Calculated properties

Compound & Symmetry & Method & ε$_{s}$ & experiment \\
\hline
CuFe$_{2}$F$_{8}$·2H$_{2}$O & C2/c, no. 15 & r2SCAN+U and HSE06 & 7.5 & - \\
barium digermanate & Cmce, no. 64 & r²SCAN & 13.5 & - \\
SrSnIrO$_{6}$ & P$\bar{3}$1c, no. 163 & r2SCAN and HSE06 & 13.6 & - \\
SrRhTeO6 & P-31c & r2SCAN and HSE06 & 10.0 & - \\
RbGdSe$_{2}$ & R$\bar{3}$m, no. 166 & r2SCAN+rVV10 and PBEsol & 12.1 & - \\
chalcopyrite silver gallium selenide & I$\bar{4}$2d, no. 122 & r²SCAN & 10.6 & static permittivity 10.5 (single crystal, along a, unclamped) \\
Ca$_{2}$AlVO$_{6}$ & C2/m, no. 12 & r²SCAN & 43.3 & - \\
CsMgBr3 & P63/mmc & r2SCAN and r2SCAN+rVV10 & 6.8 & - \\